Computed values

We ran PBEsol on a MgSnP(100) slab [P4/nmm] (8.8-Å-thick slab) (remark: doubtful) and found that its DOS near E_F (about ±0.2 eV) is 0.299 states/eV per atom.
We ran HSE06 on CaTi₂Ga₄ [I4/mmm] and found that its DOS near E_F (about ±0.2 eV) is 0.622 states/eV per atom.
When a W₂MoSiC₄(112̄0) slab [P3m1] (6.2-Å-thick slab) is calculated with LDA (remark: doubtful: the cells may differ in a second way, such as a distortion that only some of them made, so their differences needn't come from the stated change), the DOS near E_F (about ±0.2 eV) is 0.346 states/eV per atom.
When the (100) surface of NiBi4 [P4/nbm] (6.5 Å film) is calculated with LDA, the DOS near E_F (about ±0.2 eV) is 0.625 states/eV per atom.
When a slab cut parallel to the (110) plane of PdAuIn₂ (thickness ≈ 12 Å, Ag substituted for the outermost In) is calculated with r2SCAN, the DOS near E_F (about ±0.2 eV) is 0.286 states/eV per atom.
When a Hf₃Al₂(100) slab [P4₂/mnm] (15.0-Å-thick slab) is calculated with r2SCAN, the DOS near E_F (about ±0.2 eV) is 0.986 states/eV per atom.
When a TaIrSi(001) slab [Pnma] (3.6-Å-thick slab) is calculated with r2SCAN, the DOS near E_F (about ±0.2 eV) is 0.954 states/eV per atom.
When a slab cut parallel to the (001) plane of Zr₂C (dizirconium carbide) (thickness ≈ 9 Å, V substituted for the outermost Zr) is calculated with r2SCAN, the DOS near E_F (about ±0.2 eV) is 0.819 states/eV per atom.
We ran HSE06 on the (110) surface of Mg2Rh3In [P4/mmm] (8.9 Å film) and found that its DOS near E_F (about ±0.2 eV) is 0.335 states/eV per atom.
We ran HISS on a TaV₄Ga₃(010) slab [Immm] (10.3-Å-thick slab) and found that its DOS near E_F (about ±0.2 eV) is 0.506 states/eV per atom.
When a slab cut parallel to the (112̄0) plane of Ru₂Co₂NiAl₅ (roughly 8 angstroms thick, using the ordered phase's crystallographic axes) is calculated with r2SCAN, the DOS near E_F (about ±0.2 eV) is 0.616 states/eV per atom.
We ran LDA on FePd₂Cu [P4/mmm] and found that its DOS near E_F (about ±0.2 eV) is 0.756 states/eV per atom, its ⟨v_F⟩ is 3.903 10⁵ m/s, its spin polarization near the Fermi level is -55.45 % and its largest atomic spin magnetic moment is 2.938 μB.
When a ZnNbF₆(112̄0) slab [P312] (12.5-Å-thick slab) is calculated with LDA, the DOS near E_F (about ±0.2 eV) is 1.177 states/eV per atom.
When a CaNiGe(100) slab [P4/nmm] (6.2-Å-thick slab) is calculated with LDA, the DOS near E_F (about ±0.2 eV) is 0.692 states/eV per atom.
We ran LDA on the (110) surface of rock-salt TmAs [Fm-3m] (6.1 Å film) (remark: doubtful) and found that its DOS near E_F (about ±0.2 eV) is 8.109 states/eV per atom.
We ran HSE06 on a FeCo₂B(010) slab [Pnma] (6.5-Å-thick slab) and found that its DOS near E_F (about ±0.2 eV) is 0.257 states/eV per atom, its spin polarization near the Fermi level is -7.47 % and its largest atomic spin magnetic moment is 3.016 μB.
We ran HISS on a Pd₂Cu₇(112̄0) slab [P3̄1m] (6.8-Å-thick slab) and found that its DOS near E_F (about ±0.2 eV) is 0.262 states/eV per atom.
When Heusler TiPd₂Sn is calculated with r2SCAN+D3(BJ), the DOS near E_F (about ±0.2 eV) is 0.570 states/eV per atom and the ⟨v_F⟩ is 3.737 10⁵ m/s.
When a Rh₃Pt(0001) slab [P6₃/mmc] (4.4-Å-thick slab) is calculated with HSE06 (remark: doubtful), the DOS near E_F (about ±0.2 eV) is 0.659 states/eV per atom.
When a sheet of HfSbS4 [C2/m] (2 layers) is calculated with r2SCAN+D3(BJ), the DOS near E_F (about ±0.2 eV) is 0.302 states/eV per atom.
When LuAuIn [P-62m] is calculated with HSE06, the DOS near E_F (about ±0.2 eV) is 0.222 states/eV per atom.
We ran HSE06 on a VPt₈(110) slab [I4/mmm] (11.7-Å-thick slab) and found that its DOS near E_F (about ±0.2 eV) is 0.778 states/eV per atom.
When the (0001) surface of hcp Sn [P63/mmc] (16.0 Å film) is calculated with HSE06, the DOS near E_F (about ±0.2 eV) is 0.545 states/eV per atom.
We ran HSE06 on a Ti₃Co₂Ga₃(101̄0) slab [P6̄2m] (17.1-Å-thick slab) and found that its DOS near E_F (about ±0.2 eV) is 0.406 states/eV per atom.
When a Mn₈N(111) slab [Fm3̄m] (16.5-Å-thick slab) is calculated with BEEF-vdW (remark: doubtful), the DOS near E_F (about ±0.2 eV) is 0.801 states/eV per atom, the spin polarization near the Fermi level is -32.83 % and the largest atomic spin magnetic moment is 2.950 μB.
We ran HSE06 on a CaNiGa₂(110) slab [Cmcm] (11.2-Å-thick slab) and found that its DOS near E_F (about ±0.2 eV) is 0.401 states/eV per atom.
When Sc2NiIn2Sn4 [Cmmm] is calculated with SG4, the DOS near E_F (about ±0.2 eV) is 0.540 states/eV per atom.
When HfZr₂Ga₂ [P4/mbm] is calculated with LDA, the DOS near E_F (about ±0.2 eV) is 1.121 states/eV per atom.
When NbNi2Zn3 [P4/mmm] is calculated with LDA, the DOS near E_F (about ±0.2 eV) is 0.518 states/eV per atom.
When an O3-type sodium titanium disulfide(112̄0) slab (13.9-Å-thick slab) is calculated with PBEsol, the DOS near E_F (about ±0.2 eV) is 0.504 states/eV per atom.
We ran r2SCAN on the (010) surface of Ca3Pd2Au [Cmmm] (7.4 Å film) and found that its DOS near E_F (about ±0.2 eV) is 0.405 states/eV per atom.
We ran PBEsol on a ScPdAuAg(100) slab [I4̄m2] (8.0-Å-thick slab) and found that its DOS near E_F (about ±0.2 eV) is 0.813 states/eV per atom.